Simulation summary

compound, space group, case, method, remark, result
Ti₂CN, "I4₁/amd, no. 141", "W on the Ti site (WTi), an ordered alloy", PBEsol on r²SCAN geometries, not checked against measurements, solution energy (against bulk W and bulk Ti) 2.31 eV
additional In atom in porous low-k organosilicate (SiCOH) containing two CH3 groups for every three Si, -, "charge 0, mean over cells' lowest sites", DD-PBE0 on r²SCAN geometries, not checked against measurements; the glass is a bond-switching model, solution energy (against a free In atom) -0.16 eV
an extra Ni atom in amorphous Al2O3, -, "charge +1, Fermi level at mid-gap, mean over cells' lowest sites", r²SCAN+rVV10 on r²SCAN geometries, not checked against measurements; a learned potential made the glass; the glass settled further in some cells, solution energy (against bulk Ni) 1.42 eV; solution energy (against a free Ni atom) -3.43 eV
HfN, "Fm3̄m, no. 225", "Si on the N site (SiN), rich limits set by the pure elements or spontaneous vacancies, ignoring other compounds", RPBE on r²SCAN geometries, not checked against measurements, "solution energy (Hf-rich, Si from bulk Si) 2.44 eV; solution energy (N-rich, Si from bulk Si) 3.21 eV"
Co, "P6₃/mmc, no. 194", "O in an interstitial position (Oᵢ), ferromagnetic, most stable site, O next to 6 Co, O taken from H2O with release of H2", PBEsol on rescaled RPBE geometries, the same calculation in RPBE missed its lab check on heats of solution, solution energy (without zero-point energy) 2.52 eV; solution energy (with zero-point energy from RPBE) 2.30 eV
Ta2N, P-31m, "Al on N's site, the lowest of the inequivalent sites, rich limits set by the pure elements or spontaneous vacancies, ignoring other compounds", r2SCAN meta-GGA, not checked against measurements, "solution energy (Ta-rich, Al from bulk Al) 4.17 eV; solution energy (N-rich, Al from bulk Al) 7.26 eV"
non-crystalline SiCN hydrogenated to 21 at.% H (cell formula Si₄₆N₃₂C₂₆H₂₈), -, "one H2O molecule, at one cell's lowest site, centred 2.02 Å from the nearest atom of the undisturbed glass, closest contact H to H 1.67 Å", r²SCAN+rVV10, "not checked against measurements; the glass is a bond-switching model; bonds of the glass change; for the intact gas, which may also react with the glass", "solution energy (from the free gas, negative if bound) -1.25 eV; zero-point correction to the solution energy 0.09 eV"
methyl-terminated OSG (SiCOH) with Me/Si ≈ 0.67 (Si₂₇C₁₈O₄₅H₅₄ cell), -, "one NO molecule, at one cell's lowest site, centred 2.84 Å from the nearest atom of the undisturbed glass, closest contact N to H 2.65 Å", rev-vdW-DF2 on r²SCAN+rVV10 geometries, not checked against measurements; the glass is a bond-switching model; the search can miss sites where the gas takes an electron or reacts, "solution energy (from the free gas, negative if bound) -0.30 eV"
Co_i in amorphous GeSe₂, -, "charge -1, Fermi level at mid-gap, mean over cells' lowest sites", r²SCAN+rVV10 on r²SCAN geometries, not checked against measurements; a learned potential made the glass; the guest binds to a flaw of the glass in some cells; charge or spin leaves the guest in some cells, solution energy (against bulk Co) 0.04 eV; solution energy (against a free Co atom) -4.86 eV
ScAl, Pm-3m, "F trapped at a vacancy of Al, F next to 1 Al and 4 Sc, including the vacancy's formation, F taken from F2 gas, removed Al referred to the pure element", r2SCAN meta-GGA, not checked against measurements, solution energy (without zero-point energy) -3.05 eV; solution energy (with zero-point energy) -3.04 eV
single Li interstitial in borosilicate glass containing four B per 15 Si atoms, -, "charge 0, mean over cells' lowest sites", r²SCAN+rVV10 on r²SCAN geometries, not checked against measurements; the glass is a bond-switching model; charge or spin leaves the guest in some cells, solution energy (against bulk Li) 0.45 eV; solution energy (against a free Li atom) -1.17 eV
TiSi₂, "Fddd, no. 70", Au in an interstitial position (Auᵢ), optB86b-vdW on r²SCAN geometries, not checked against measurements, solution energy (against bulk Au) 3.22 eV
Ti₂N, "P4₂/mnm, no. 136", "Mn on the N site (MnN), rich limits set by the pure elements or spontaneous vacancies, ignoring other compounds", optB86b-vdW on r²SCAN geometries, not checked against measurements, "solution energy (Ti-rich, Mn from bulk Mn) 2.26 eV; solution energy (N-rich, Mn from bulk Mn) 6.61 eV"
VN, "P6̄m2, no. 187", "one H atom captured by the V monovacancy, H next to 1 N, including the vacancy's formation, H taken from H2 gas, removed V referred to the pure element", r²SCAN+rVV10 on rescaled r²SCAN geometries, not checked against measurements, solution energy (without zero-point energy) 5.15 eV; solution energy (with zero-point energy from r2SCAN) 5.30 eV
extra Cu atom in organosilicate glass (SiCOH) whose bridges are one-quarter CH₂, -, "charge +2, Fermi level at mid-gap, mean over cells' lowest sites", r²SCAN+rVV10 on r²SCAN geometries, not checked against measurements; the glass is a bond-switching model; an electronic state is unsure, solution energy (against bulk Cu) 5.86 eV; solution energy (against a free Cu atom) 1.73 eV
Ga_i in amorphous Al₂O₃, -, "charge 0, mean over cells' lowest sites", PBEsol on r²SCAN geometries, not checked against measurements; a learned potential made the glass; charge or spin leaves the guest in some cells, solution energy (against bulk Ga) 2.29 eV; solution energy (against a free Ga atom) -0.78 eV
Mg_i in amorphous SiO₂, -, "charge 0, mean over cells' lowest sites", DD-PBE0 on r²SCAN geometries, not checked against measurements; a learned potential made the glass, solution energy (against a free Mg atom) -0.73 eV
"SiOCN glass (H atomic fraction 11%, model stoichiometry Si₄₀O₄₀N₁₈C₁₀H₁₄)", -, "one N2 molecule, at one cell's lowest site, centred 3.18 Å from the nearest atom of the undisturbed glass, closest contact N to H 2.84 Å", r²SCAN+rVV10, "not checked against measurements; the glass is a bond-switching model; for the intact gas, which may also react with the glass", "solution energy (from the free gas, negative if bound) -0.33 eV; zero-point correction to the solution energy 0.02 eV"
AlRu, "Pm3̄m, no. 221", Ta on the Al site (TaAl), RPBE on r²SCAN geometries, not checked against measurements, solution energy (against bulk Ta and bulk Al) -0.46 eV
an extra Rh atom in amorphous Si3N4, -, "charge +1, Fermi level at mid-gap, mean over cells' lowest sites", PBEsol on r²SCAN geometries, not checked against measurements; a learned potential made the glass; the guest binds to a flaw of the glass in some cells, solution energy (against bulk Rh) 1.84 eV; solution energy (against a free Rh atom) -4.83 eV
amorphous TiSi2O6, -, "one H2 molecule, at one cell's lowest site, centred 3.09 Å from the nearest atom of the undisturbed glass, closest contact H to O 2.90 Å", r²SCAN on r²SCAN+rVV10 geometries, not checked against measurements; a learned potential made the glass, "solution energy (from the free gas, negative if bound) -0.05 eV"
an extra Ni atom in hydrogenated amorphous silicon carbonitride (SiCN:H) with 39% H, -, "charge +1, Fermi level at mid-gap, mean over cells' lowest sites", PBEsol on r²SCAN geometries, not checked against measurements; the glass is a bond-switching model; the glass settled further in some cells, solution energy (against bulk Ni) 2.38 eV; solution energy (against a free Ni atom) -3.08 eV
Mo, "Im3̄m, no. 229", "B in an interstitial position (Bᵢ), most stable site, B next to 6 Mo, B taken from B2H6 with release of H2", RPBE on rescaled r²SCAN geometries, the same calculation in r2SCAN missed its lab check on heats of solution, solution energy (without zero-point energy) 1.67 eV; solution energy (with zero-point energy from r2SCAN) 1.37 eV
C₉₆H₅₄ model of a-C:H at 36 at% H, -, "one HF molecule, at one cell's lowest site, centred 2.1 Å from the nearest atom of the undisturbed glass, closest contact H to C 1.95 Å", r²SCAN on r²SCAN+rVV10 geometries, not checked against measurements; the glass is a bond-switching model, "solution energy (from the free gas, negative if bound) -0.29 eV"